Calculated properties

PBEsol gives KIBr (space group C2/m) a volume of 45.0 Å³/atom.
PBEsol predicts that TaNiCo2Cu2 (space group Imm2) has an enthalpy of formation of 0.00 eV per atom.
HSE06 gives PtVTa2 (space group P4/mmm) (remark: without LO-TO splitting) a highest-frequency Γ mode without LO–TO splitting of 284 1/cm.
HSE06 predicts that SnNiRhHf (space group F-43m) has a lowest Γ-point phonon frequency excluding acoustic modes (imaginary reported as negative) of 60.62 1/cm.
r2SCAN predicts that Sc2MnAuC (space group P4/mmm) (at 4 GPa) (remark: not the ground state) has a volume of 15.6 Å³/atom.
PBEsol predicts that GaInCdTe2S2 (space group P1) has a volume of 28.1 Å³/atom.
rev-vdW-DF2 gives SiP (space group P-3m1) ((0001) biaxial strain, ε = -1%) a strain energy E_s of 2.464 meV per atom and a mean in-plane stress σ_∥ (positive = tensile) of -1.932 GPa.
r2SCAN gives InGa5Al2Sb8 (space group R3m) (remark: without LO-TO splitting) a highest-frequency Γ mode without LO–TO splitting of 326 1/cm.
BEEF-vdW gives Al2Cu3Y (space group P6/mmm) (remark: without LO-TO splitting) a highest-frequency Γ mode without LO–TO splitting of 341 1/cm.
HSE06 gives Al2SrP2 (space group R-3m) a calculated bandgap of 0.64 eV.
r2SCAN gives NiPt3As8 (space group R-3) a volume of 17.6 Å³/atom.
PBEsol gives TlHF2 (space group R-3m) a reciprocal of the direction-averaged inverse hole effective mass of 3.146 m_e, a Voigt–Reuss–Hill shear modulus of 3.45 GPa, a Hill-averaged Young's modulus of 9.87 GPa, a C11 of 28.22 GPa and a C12 of 19.61 GPa.